Simulation summary

low-cristobalite SiO2(101) (single-silanol coverage: 4.9 nm⁻²), band of the antisymmetric C-H stretch of CH3 bonded to N (the higher in wavenumber of 2 such; 5 modes per cell) at the reacting site after the step Mg-O-H* + Hf(NMe2)4 → Mg-O-Hf(NMe2)3* + HNMe2 (earlier: MgCp2 binds at O-H and loses Cp as CpH, then H2O replaces the grafted group's Cp with OH, releasing CpH), A_cell = 1.6 nm² by DFT (PBEsol) (remark: the product may have lower forms) → mean length of the stretching bonds 1.105 Å
β-Si3N4(0001) surface terminated with 6.0 NH2 and 6.0 NH per nm², band of the Si-N stretch of NH2 bonded to Hf and Si (one mode per cell) at the reacting site after the step N-Hf(NH2)(NEtMe)2* + NH3 → N-Hf(NH2)2(NEtMe)* + HNEtMe (earlier: Hf(NEtMe)4 binds at N-H and loses NEtMe as HNEtMe, then NH3 replaces the grafted group's NEtMe with NH2, releasing HNEtMe), A_cell = 1.5 nm² by rev-vdW-DF2 (remark: the product may have lower forms) → mean length of the stretching bonds 1.772 Å